Calculated properties

AgNa2Cl3 (P-3m1) was studied in LDA, where its min. optical phonon freq. at Γ (imag. as negative) equals 80.75 1/cm.

Within PET-OMat-S (machine-learned potential), orthorhombic RuBi2 (No. 58) is found to have a min. optical phonon freq. at Γ (imag. as negative) of 58.59 1/cm.

Ta5Mo (P-3m1) was studied in MACE-MPA-0 (machine-learned potential), where its min. optical phonon freq. at Γ (imag. as negative) equals 99.11 1/cm.

cubic NbMo (No. 221) (-2% uniaxial strain along [110]) was studied in PBEsol, where its min. optical phonon freq. at Γ (imag. as negative) equals 254.9 1/cm.

Within HSE06, Nb2PtAl3 (R-3m) is found to have a min. optical phonon freq. at Γ (imag. as negative) of 97.85 1/cm.

Within SevenNet-0 (machine-learned potential), monoclinic Rh4Ni3 (No. 8) is found to have a min. optical phonon freq. at Γ (imag. as negative) of 96.26 1/cm.

tetragonal Ba4Mg3Li (No. 123) was studied in PET-OMAD-S (machine-learned potential), where its min. optical phonon freq. at Γ (imag. as negative) equals 32.35 1/cm.

Pd3Ag2Pb (Cmmm) was studied in PET-OMat-S (machine-learned potential), where its min. optical phonon freq. at Γ (imag. as negative) equals 70.45 1/cm.

tetragonal Cs4WO5 (No. 79) was studied in SevenNet-l3i5 (machine-learned potential), where its min. optical phonon freq. at Γ (imag. as negative) equals -87.03 1/cm.

Within PBEsol, tetragonal Pu2Pt2Sn (No. 127) is found to have a min. optical phonon freq. at Γ (imag. as negative) of 53.61 1/cm.

Within MACE-MPA-0 (machine-learned potential), monoclinic LiHf3O6 (No. 8) is found to have a min. optical phonon freq. at Γ (imag. as negative) of 76.49 1/cm.

orthorhombic Rh5Co (No. 65) was studied in SevenNet-0 (machine-learned potential), where its min. optical phonon freq. at Γ (imag. as negative) equals 111.6 1/cm.